Calculated properties

- HgMgSe3TeZn2 in No. 8: r2SCAN meta-GGA harmonic mean of the directional hole effective masses 0.282 m₀
- Bi2ClLaO4 in No. 123: DFT (PBEsol) harmonic mean of the directional hole effective masses 0.990 m₀, median optical transition energy 6.018 eV
- C6H18N8O6S2 in No. 2, biaxially strained by -1.2% in the (001) plane: r2SCAN+D3(BJ) (remark: doubtful: the cell isn't fully relaxed) harmonic mean of the directional hole effective masses 6.433 m₀, elastic strain energy 0.281 meV/atom, avg. in-plane stress (+ = tension) -0.433 GPa
- GeMg3O7Zn3 in No. 160: r2SCAN meta-GGA harmonic mean of the directional hole effective masses 2.678 m₀
- SSeTeZn3 in No. 44, -3% uniaxial deformation along [010]: r2SCAN meta-GGA (remark: doubtful) harmonic mean of the directional hole effective masses 0.290 m₀
- CS2 in P42/mnm, at 2 GPa: HSE06 hybrid DFT (remark: doubtful) harmonic mean of the directional hole effective masses 0.723 m₀
- NiPt2Si3Ti3 in No. 156, -1% uniaxial deformation along [11-20]: r2SCAN meta-GGA harmonic mean of the directional hole effective masses 1.150 m₀, elastic strain energy 1.153 meV/atom, stress along the uniaxial loading direction (positive for tension) -2.156 GPa
- BaSn3O4 in P-62c: r2SCAN+rVV10 harmonic mean of the directional hole effective masses 0.836 m₀
- As2SSe2 in No. 166, +1.2% uniaxial deformation along [11-20]: vdW-DF-C09 (remark: doubtful) harmonic mean of the directional hole effective masses 0.354 m₀
- CF2Sc2 in No. 166, shear strain of +0.75% between the [11-20] and [0001] directions: rev-vdW-DF2 (remark: doubtful) harmonic mean of the directional hole effective masses 1.069 m₀
- As3ScSe4Te2 in No. 8: r2SCAN+D3(BJ) harmonic mean of the directional hole effective masses 0.347 m₀
- Ge3Mg4Se5Te2 in No. 160: r2SCAN meta-GGA harmonic mean of the directional hole effective masses 0.642 m₀
- monoclinic benzene (C6H6) in No. 14, biaxially strained by -3% in the (001) plane: mTASK (remark: doubtful) harmonic mean of the directional hole effective masses 2.757 m₀
- GeNaSb in No. 186: mTASK harmonic mean of the directional hole effective masses 0.429 m₀
- GeMgO3 in No. 11, under an applied pressure of 4 GPa: OFR2 harmonic mean of the directional hole effective masses 3.892 m₀
- Cs2O3S in No. 164: DFT (PBEsol) harmonic mean of the directional hole effective masses 2.146 m₀, Hill shear modulus 7.82 GPa, Young's modulus (Voigt–Reuss–Hill average) 21.19 GPa, Poisson's ratio (Hill) 0.355, longitudinal wave velocity of the polycrystalline aggregate 2.894 km/s
- Al7As4Sb3 in No. 146, +0.8% uniaxial deformation along [0001]: mTASK harmonic mean of the directional hole effective masses 0.298 m₀
- PbSSrTe in No. 160: r2SCAN meta-GGA harmonic mean of the directional hole effective masses 0.562 m₀, Hill shear modulus 24.37 GPa, Young's modulus (Voigt–Reuss–Hill average) 61.61 GPa, elastic stiffness c11 73.43 GPa, elastic stiffness c12 26.12 GPa
- AlIrSrZr in No. 216: rSCAN harmonic mean of the directional hole effective masses 0.368 m₀
- Bi2Mg4O in No. 139: r2SCAN meta-GGA (remark: doubtful: the gap is so narrow that the bands may be inverted) harmonic mean of the directional hole effective masses 0.276 m₀
- C2Cu2N2SeTe in No. 156: HLE16 harmonic mean of the directional hole effective masses 0.664 m₀, median optical transition energy 6.099 eV
- Se5SnZn4 in No. 119: TASK harmonic mean of the directional hole effective masses 1.002 m₀
- C26H10N4O4 in P-1: rVV10 (remark: doubtful) harmonic mean of the directional hole effective masses 0.964 m₀
- AlGaS2Se in No. 36, biaxially strained by +0.8% in the (010) plane: vdW-DF-cx harmonic mean of the directional hole effective masses 0.835 m₀